{"formula": "ZnSe", "sg": "F-43m, #216", "case": "Zn vacancy at the Se core of the 30° Shockley partial, Burgers vector 1/6⟨112⟩, line along ⟨110⟩, glide plane (111), lowest core structure found, one defect per 16.0 Å of line", "xc": "r²SCAN", "separation between the most favourable binding site and the centre of the dislocation core in charge state 0 [angstrom]": 3.3, "excess Voronoi volume of its most stable site in the clean dislocation core, for charge state 0 [%]": -0.8}
{"formula": "gas-phase addition MoO2(acac)2 + Si2H6 → MoO(SiH3O)(SiH3)(acac)2", "case": "acac: acetylacetonate", "xc": "transition-state theory with Eckart tunneling on ωB97M-V//ωB97X-D3(BJ)", "remark": "not checked against measurements; a lower saddle may exist; may be far slower at low pressure", "log₁₀ of the second-order rate constant (cm³ molecule⁻¹ s⁻¹) in the infinite-pressure limit at 100 °C": -39.7, "log₁₀ of the second-order rate constant (cm³ molecule⁻¹ s⁻¹) in the infinite-pressure limit at 200 °C": -34.7, "log₁₀ of the second-order rate constant (cm³ molecule⁻¹ s⁻¹) in the infinite-pressure limit at 300 °C": -31.4, "log₁₀ of the second-order rate constant (cm³ molecule⁻¹ s⁻¹) in the infinite-pressure limit at 400 °C": -29.0}
{"formula": "OH-terminated α-Al2O3(0001) with a bridging-OH coverage of 15.3 per nm²", "case": "reaction O-H* + O-AlBr2* → (O)2AlBr* + HBr (later ligand exchange; following O-H* + AlBr3 → O-AlBr2* + HBr; the grafted Al is bonded to one O and two OH of the surface), 1.37 nm² cell", "xc": "HSE06-D3(BJ)//r2SCAN+rVV10", "remark": "not checked against measurements", "reaction energy with products at infinite separation [eV]": 0.87, "reaction energy, final state = products on the surface before desorption [eV]": 0.39, "E_des of the gaseous product [eV]": 0.48}
{"formula": "polar Pca2₁ Hf0.5Zr0.5O2 with cation-site fractions of 3.12% Zn and 3.12% W", "case": "stress-free, one quasi-random Hf15Zr15ZnWO64 cell, single domain, axis 1 the long one and 3 along the polarization as counted from fluorite", "xc": "r2SCAN+rVV10", "clamped-ion piezoelectric constant e33 [C/m²]": 0.64, "internal-relaxation part of the piezoelectric stress coefficient e33 [C/m²]": -2.27, "frozen-ion elastic constant C33 [GPa]": 439}